First-principles data

We ran r²SCAN on Cd on In's site at the In core of the 30° Shockley partial in InP (F-43m) (Burgers vector 1/6⟨112⟩, line along ⟨110⟩, glide plane (111), core structure: glide set, with its core atoms paired along the line, one defect per 16.7 Å of line) and found that its Cd nearest-neighbour distance at the dislocation core (q = +1) is 2.47 Å, its Löwdin charge on Cd at the dislocation core in charge state +1 is 1.23 e, its distance from the dislocation core center to the most stable site, q = +1 is 0.8 Å and its excess Voronoi cell volume in the defect-free core at its preferred segregation site (charge state +1) is 4.2 %.